HSE06-D3(BJ)//r2SCAN+rVV10 predicts that HfCl4 adsorbed on a full inhibitor layer of (dimethylamino)trimethylsilane (bound by SiMe3(NMe2) + H* → SiC3H9* + C2H7N; 2.0 per nm²), less one molecule per cell, on OH- and NH-terminated β-Si3N4(0001) (6.0 OH/nm², 6.0 NH/nm²) (in-plane cell area 1.50 nm²) (remark: not checked against measurements; includes a rearrangement of the surface; the slab has a lower form) has an E_ads of the molecule (negative = bound) of -2.00 eV. rev-vdW-DF2//r2SCAN+rVV10 predicts that HfI4 adsorbed on a full inhibitor layer of ethanol (bound by EtOH → C2H5O* + ½ H2; 6.7 per nm²) on pristine W(110) (in-plane cell area 1.48 nm²) (remark: not checked against measurements) has an E_ads of the molecule (negative = bound) of -0.54 eV. optB88-vdW//r2SCAN+rVV10 gives bis(ethylbenzene)molybdenum adsorbed on a full inhibitor layer of acetylacetone (enol) (bound by Hacac → C5H7O2* + ½ H2; 3.3 per nm²) on pristine Mo(110) (in-plane cell area 1.54 nm²) (remark: not checked against measurements) an E_ads of the molecule (negative = bound) of -0.93 eV. rev-vdW-DF2//r2SCAN+rVV10 gives tetrakis(tert-butoxo)hafnium adsorbed on a full inhibitor layer of bis(dimethylamino)dimethylsilane (bound by SiMe2(NMe2)2 + H* → SiC4H12N* + C2H7N; 2.1 per nm²) on amorphous SiO2 film surface with an areal OH density of 4.1/nm² (in-plane cell area 1.45 nm²) (remark: not checked against measurements; crowded by its periodic images; one patch of a glass that a learned potential made; the slab has a lower form) an E_ads of the molecule (negative = bound) of -0.86 eV. optB88-vdW//r2SCAN+rVV10 gives hexafluoroacetylacetone (enol) adsorbed on pristine Ru(0001) (in-plane cell area 1.01 nm²) (remark: not checked against measurements) an E_ads of the molecule (negative = bound) of -2.22 eV. HSE06-D3(BJ)//r2SCAN+rVV10 predicts that tricarbonyl(trimethylenemethane)ruthenium adsorbed on a full inhibitor layer of acetic acid (bound by AcOH + OH* → C2H3O2* + H2O; 6.7 per nm²) on amorphous HfO2 film surface with an areal OH density of 6.7/nm² (in-plane cell area 1.19 nm²) (remark: not checked against measurements; one patch of a glass that a learned potential made) has an E_ads of the molecule (negative = bound) of -0.65 eV. HSE06-D3(BJ)//r2SCAN+rVV10 predicts that MoO2Br2 adsorbed on a full inhibitor layer of aniline (bound by aniline + OH* → C6H6N* + H2O; 4.5 per nm²), less one molecule per cell, on amorphous Al2O3 film surface with an areal OH density of 7.2/nm² (in-plane cell area 1.11 nm²) (remark: not checked against measurements; one patch of a glass that a learned potential made; the slab has a lower form) has an E_ads of the molecule (negative = bound) of -0.89 eV. optB88-vdW//r2SCAN+rVV10 predicts that tricarbonyl(trimethylenemethane)ruthenium adsorbed on a full inhibitor layer of benzenethiol (bound by PhSH → C6H5S* + ½ H2; 5.4 per nm²), less one molecule per cell, on pristine Cu(111) (in-plane cell area 1.48 nm²) (remark: not checked against measurements) has an E_ads of the molecule (negative = bound) of -0.55 eV. optB88-vdW//r2SCAN+rVV10 gives bis(tert-butylimido)bis(dimethylamido)molybdenum adsorbed on a full inhibitor layer of butylphosphonic acid (bound by BuPO3H2 → PC4H10O3* + ½ H2; 5.6 per nm²), less one molecule per cell, on bare TiN(100) (1.78 nm² cell) (remark: not checked against measurements) an E_ads of the molecule (negative = bound) of -1.06 eV.